* monoclinic ZrO2 (P21/c), Mg on Zr's site next to Ta on Zr's site, charge 0, spin 1/2, about C1 symmetry, nucleus: Zr with 7 O at 2.06 to 2.26 Å, 2.26 Å from the atom with the most spin: r²SCAN on HSE06 geometries (remark: this charge is never the stable one; the isotropic part is numerically unsure by about 3 MHz; the isotropic part lacks core polarization; in a test radical the isotropic part was over 25% off the all-electron value) a_iso(⁹¹Zr) 9.79 MHz
* hafnium zirconate (HfZrO4) (Pc, No. 7), Y atom occupying a Hf lattice site next to an Al atom occupying a Hf lattice site, polar orthorhombic phase, Hf and Zr in alternate (001) planes, charge -1, spin 1/2, about C1 symmetry, nucleus: Zr with 7 O at 2.06 to 2.33 Å, 3.62 Å from the atom with the most spin: PBEsol on HSE06 geometries (remark: this charge is never the stable one; the isotropic part is numerically unsure by about 3 MHz; the isotropic part lacks core polarization) a_iso(⁹¹Zr) 2.64 MHz
* hexagonal lanthanum sesquioxide (P-3m1, No. 164), H at an interstitial site next to a Zr atom occupying a La lattice site, charge +1, spin 1/2, about C1 symmetry, nucleus: Zr with 5 O at 2.05 to 2.22 Å and 1 H at 2.42 Å, part of the defect, 2.42 Å from the atom with the most spin: HSE06 (remark: hardly checked against measurements for such a metal; this charge is never the stable one; much of the isotropic part may be the PAW potential's error; the isotropic part is numerically unsure by about 3 MHz; the orbital term is left out, and may be large; the isotropic part lacks core polarization) a_iso(⁹¹Zr) -189 MHz
* alpha-aluminum(III) oxide, Zr atom occupying an Al lattice site next to a Ca atom occupying an Al lattice site, charge -1, spin 1/2, about C3 symmetry, nucleus: Zr with 6 O at 2.07 to 2.14 Å, part of the defect and with the most spin: HSE06 (remark: hardly checked against measurements for such a metal; much of the isotropic part may be the PAW potential's error; the isotropic part is numerically unsure by about 3 MHz; the orbital term is left out, and may be large; the isotropic part lacks core polarization) a_iso(⁹¹Zr) 68.5 MHz